Computed values

crystal	case	theory	remark	result
silanol-terminated SiO2 (α-cristobalite, (101) face) with 4.9 single ≡Si–OH sites per nm²	C atom (in C16H41N4Nb; bonded to 3 H and C; one of 9 alike) of reacted Nb(NtBu)(NEt2)3 (turned into C16H41N4Nb (with H2 from the slab, on O)), adsorbate coverage of 0.61 per nm²	r2SCAN ΔSCF on r2SCAN+rVV10 geometries	its lab check passed, but had no case like this; other products may be lower	C 1s BE (vs. E_vac of the adsorbate-free surface, one-point calibration to experiment) 290.62 eV
Ru(0001)-p(2×2)-O (θ = 1/4, hcp sites)	C atom (bonded to 3 H and C; one of 2 alike) of intact adsorbed iPrOH, adsorbate coverage of 0.99 per nm²	r2SCAN ΔSCF on r2SCAN+rVV10 geometries	the hole is probably overscreened in this small cell	C 1s binding energy (referenced to the Fermi level, calibrated to one measured line) 285.10 eV
bare monoclinic-phase HfO2 (-111) substrate	C atom (bonded to 3 H and C; 2.2 Å above the adsorbate-free surface's top heavy atom; one of 2 alike) of intact adsorbed GaEt3, adsorbate coverage of 0.76 per nm²	r2SCAN ΔSCF on r2SCAN+rVV10 geometries	its lab check passed, but had no case like this	C 1s BE (vs. E_vac of the adsorbate-free surface, one-point calibration to experiment) 289.28 eV
H/Si(100)-(2×1) (1 ML, one H per dimer atom)	C atom (in C7H7O; bonded to 3 C) of reacted benzaldehyde (turned into C7H7O (with H from the slab, on Si)), adsorbate coverage of 0.85 per nm²	HSE06 ΔSCF on r2SCAN+rVV10 geometries	its lab check passed, but had no case like this; other products may be lower	C 1s BE (vs. E_vac of the adsorbate-free surface, one-point calibration to experiment) 289.38 eV
hydroxylated α-Al2O3(0001), with 15.3 bridging OH per nm²	C atom (in C6H15O3Si; bonded to 3 H and C; one of 3 alike) of the adsorbed product of the step O-H* + Si(OEt)4 → O-Si(OEt)3* + EtOH, coverage 0.73 per nm²	PBEsol ΔSCF on r2SCAN+rVV10 geometries	its lab check passed, but had no case like this; the product may have lower forms	C 1s BE (vs. E_vac of the adsorbate-free surface, one-point calibration to experiment) 289.86 eV